an O vacancy near the interface of amorphous SiO2 on β-Ga2O3(-201) (1.4 Å into the amorphous SiO2 from interface 1, at a site bonded to 2 Si, Fermi level at the VBM of β-Ga2O3, against O2 molecules) was studied in r2SCAN (remark: one site in one model; not checked against measurements), where its E^f (q = +1) equals 4.29 eV and its E^f (q = 0) equals 6.05 eV.
Within optB88-vdW//rev-vdW-DF2, Zn(N(CH3)2) adsorbed on W(110) (remark: the same calculation in rev-vdW-DF2 missed its lab check) is found to have an E_form using solid Zn and CH4, NH3 and H2 gases as references of 0.50 eV.
Within DD-PBE0, the N2 interstitial in amorphous InGaZnO4 (void-adjacent site where it sits as molecular N2 in charge state 0, one N bonded to In at 2.54 Å and the other to no metal, EF at the CBM, relative to N2 gas) (remark: a learned potential made the glass; not checked against measurements; without dispersion; one site in one model) is found to have a defect formation energy E^f[X^q] for q = 0 of 1.57 eV.
SiHN(CH3)2 adsorbed on the Mo(321) surface was studied in optB88-vdW//rev-vdW-DF2 (remark: the same calculation in rev-vdW-DF2 missed its lab check), where its formation energy relative to CH4(g), NH3(g), SiH4(g) and H2(g) equals -0.97 eV.
Within r²SCAN+rVV10//rev-vdW-DF2, RhCl(CO) on Rh(211) with 5.6 preadsorbed CO per nm² (supercell area of 1.07 nm²) (remark: the same calculation in rev-vdW-DF2 missed its lab check on clean surfaces; an adsorbed state may be short-lived; the slab's lower magnetic state isn't used) is found to have a formation energy referenced to solid Rh and gas-phase CH4, H2O, HCl and H2 of 0.19 eV and a weakening of adsorption relative to the clean surface (positive if weaker) of 0.73 eV.
CH2CHCHC adsorbed on Co/Si-terminated CoSi(100) was studied in r²SCAN+rVV10//rev-vdW-DF2 (remark: the same calculation in rev-vdW-DF2 missed its lab check; the slab's lower magnetic state isn't used), where its formation energy w.r.t. CH4(g) + H2(g) equals 4.66 eV.
CH3CH(C)NC(CH3)N adsorbed on the Co(0001) surface was studied in rev-vdW-DF2 (remark: this method missed its lab check), where its formation energy w.r.t. CH4(g) + NH3(g) + H2(g) equals 4.85 eV.
F_i in a-In-Ga-Zn-O (In:Ga:Zn = 3:1:1) (site occupied as fluoride at defect charge -1, F bound 2.13 Å from Ga and 2.13 Å from In, electron chemical potential at the CBM, ½F2 reference state) was studied in DD-PBE0 (remark: a learned potential made the glass; not checked against measurements; one site in one model), where its defect formation energy E^f[X^q] for q = -1 equals -2.78 eV.
Within rev-vdW-DF2, Zn(Me-amd) adsorbed on Ir(111) (Me-amd: N,N'-dimethylacetamidinate) (remark: this method missed its lab check; some starts fell apart, so it may be short-lived) is found to have an E_form using solid Zn and CH4, NH3 and H2 gases as references of 2.37 eV.
CHCHCHCHC adsorbed on the Ru(10-15) surface was studied in optB88-vdW//rev-vdW-DF2 (remark: the same calculation in rev-vdW-DF2 missed its lab check), where its formation energy w.r.t. CH4(g) + H2(g) equals 3.77 eV.
Within optB88-vdW//rev-vdW-DF2, the adsorbed Ta(NH2)(HI)I4 species on the N-terminated (10-11) facet of ε-phase TaN (remark: the same calculation in rev-vdW-DF2 missed its lab check; some starts fell apart, so it may be short-lived) is found to have an E_form using solid Ta and HI, NH3 and H2 gases as references of -6.85 eV.
N on O's site in amorphous In-Ga-Zn oxide (In:Ga:Zn = 2:1:1) (at an O site originally bonded to Zn at 1.99 Å, Zn at 2.02 Å, In at 2.15 Å, In at 2.17 Å, Fermi level at the conduction band minimum, against ½N2 and ½O2) was studied in HISS (remark: a learned potential made the glass; not checked against measurements, and a related check on crystals missed; one site in one model), where its defect formation energy E^f[X^q] for q = +1 equals 7.21 eV and its defect formation energy E^f[X^q] for q = -1 equals 3.76 eV.